Computed values

Calculations on F-43m AlP containing 7.6×10²⁰ cm⁻³ of Si_P defects (3.12% of P sites) (periodic impurity array (q = 0), undoped r2SCAN latt. params., site sym. -43m, w/o SOC) with HSE06 on r2SCAN geometries (remark: not checked against measurements; another form is close in energy, and other methods may prefer it; its carriers are neither clearly free nor bound; the valence band edge is ill-defined) yield a computed mean energy of the minority-spin Si p level in the gap (above the valence band edge) of 0.00 eV, a computed bottom of the minority-spin Si p level in the gap (above the valence band edge) of 0.00 eV, a computed top of the minority-spin Si p level in the gap (above the valence band edge) of 0.00 eV, a filling of the minority-spin Si p level in the gap of 100 % and a share on Si of the minority-spin Si p level in the gap of 28 %.